{"formula": "(0001)-oriented Al3Cu2 surface", "sg": "P-3m1, No. 164", "case": "thickness t = 15.0 Å", "xc": "PBEsol", "work function [eV]": 4.3}
{"formula": "Mo4S7Se", "sg": "P3m1, No. 156", "xc": "SevenNet-0+D3(BJ) (machine-learned potential)", "bulk modulus [GPa]": 59}
{"formula": "CoFeNi8PdPt", "sg": "Pm, No. 6", "xc": "PET-OMat-S (machine-learned potential)", "transverse speed of sound in a polycrystal [km/s]": 2.808, "elastic Debye temperature [K]": 411.0}
{"formula": "(100)-oriented FeB-type HfSi surface", "case": "thickness t = 13.8 Å", "xc": "PBE", "mean distance to the nearest neighbour [Å]": 2.570, "distance between the film's outermost nuclei [Å]": 12.14, "shortest distance between two atoms [Å]": 2.440}
{"formula": "In2GaP3", "sg": "P3m1", "case": "Pb substituting for In (site 2 of 2), 1 in 8", "xc": "PBE", "remark": "doubtful: it includes the strain energy of another functional's geometry", "substitution energy [eV]": 1.4}
{"formula": "(110)-oriented GeNiSi surface", "sg": "F-43m, No. 216", "case": "thickness t = 9.9 Å", "xc": "PET-OMat-S (machine-learned potential)", "surface energy [J/m2]": 0.9}
{"formula": "AlGa3N5PSc2", "sg": "P3, No. 143", "xc": "MACE-MPA-0 (machine-learned potential)", "volume [Å³/atom]": 14}
{"formula": "GeN4Si2", "sg": "Pm, No. 6", "case": "C dopant on a N site (C(N)) (site 4 of 8), 1 out of 16", "xc": "PBE", "substitution energy [eV]": 3.0}